Mn4AlGe (space group Pmc21, #26)
functional: r2SCAN
cell volume per atom: 14.2 A^3/atom

Rb2LiScCl6 (space group Fm-3m, #225)
functional: r²SCAN+rVV10
cell volume per atom: 25.0 A^3/atom